According to rev-vdW-DF2, the CH3 adlayer on the Si-terminated HfSi(210) surface (b < c < a) (lateral cell area: 1.07 nm²) (remark: the surface itself rearranges; at best metastable in rev-vdW-DF2; a forced packing, past saturation) has a work function Φ at 12.2 nm⁻² of 4.07 eV and a Δq_Bader per adsorbate (mean, negative for electron gain) at 12.2 nm⁻² of -0.60 e.
According to RPBE on r²SCAN geometries, the antiphase boundary with (110) as its boundary plane in NiAl in Pm-3m, cubic (fault vector 1/2[1-11], laterally relaxed away from the ideal geometry, at 2% biaxial compression in the fault plane) (remark: the same calculation in r2SCAN missed its lab check) has a fault energy per unit area of 459 mJ/m².